bare (0001) face of ruthenium, reaction Ta(NMe2)5 → C10H29N5Ta* + H* (by C-H scission; Ta(NMe2)5 = pentakis(dimethylamido)tantalum) at a full inhibitor layer of acetylacetone (enol) (bound by Hacac → C5H7O2* + ½ H2; 2.5 per nm²), less one molecule per cell,, 1.57 nm² supercell
functional: rev-vdW-DF2//r2SCAN+rVV10
remark: not checked against measurements; a product has no bond to the surface, and might desorb
reaction energy with the products still adsorbed, referenced to the separated reactants: -0.54 eV

CH3OH(ads) → CH2OH(ads) + H(ads) on Mo(110) at a F precoverage of 10.7 nm⁻², surface cell area 1.12 nm²
functional: r2SCAN+rVV10//rev-vdW-DF2
remark: not checked against measurements; the layer rearranges into a lower form than its reference; the layer rearranges into a higher form than its reference, and a lower one may exist; the layer has a lower arrangement that the search missed
energy of reaction with all species adsorbed separately: 0.13 eV